Computed values

At the PBEsol level, TiHfCN in Cm (+1.5% uniaxial strain along [010], other dimensions held) shows a N(E) within ~0.4 eV of EF of 0.289 states/eV per atom, an energy relative to the unstrained structure of 3.800 meV per atom and a tension-positive uniaxial stress of 7.644 GPa. At the PBE level, Pb6O in P-31c (-3% biaxial strain in the (0001) plane) shows a N(E) within ~0.4 eV of EF of 0.443 states/eV per atom and a mean in-plane stress σ∥ (positive = tensile) of -1.434 GPa. According to optB86b-vdW, Co3La7 in P63mc (on the lattice of La7Pd3) has a N(E) within ~0.4 eV of EF of 1.291 states/eV per atom. According to PBE, W2MoO9 in P4/mmm has a N(E) within ~0.4 eV of EF of 0.104 states/eV per atom. At the LDA level, Zn8AgV3 in P4/mmm shows a N(E) within ~0.4 eV of EF of 0.636 states/eV per atom, an electron spin polarization in an energy window around EF of -2.33 % and a highest spin moment of any atom of 1.372 Bohr magnetons. According to GFN1-xTB (tight binding), NbSi5C3Ge3 in P3m1 (+2.4% biaxial strain in the (0001) plane) has a N(E) within ~0.4 eV of EF of 0.517 states/eV per atom, an energy relative to the unstrained structure of 8.652 meV per atom and a mean in-plane stress σ∥ (positive = tensile) of 3.397 GPa. According to PBEsol, NbMoWO9 in P4mm has a N(E) within ~0.4 eV of EF of 0.327 states/eV per atom. According to PBEsol, LiTiWO5 in Amm2 (-1.5% uniaxial strain along [001]) (remark: doubtful) has a N(E) within ~0.4 eV of EF of 0.303 states/eV per atom.